r2SCAN meta-GGA predicts that NaKO (Pnma) has a volume of 15.7 Å³/atom.
DFT-LDA gives InBaCsTe3 (C2/m) a volume of 41.1 Å³/atom.
r2SCAN meta-GGA predicts that Cs3Sc(AsO4)2 (P-3m1) has a volume of 17.9 Å³/atom.
r2SCAN meta-GGA predicts that Ir2Nb (Immm) has a volume of 15.3 Å³/atom.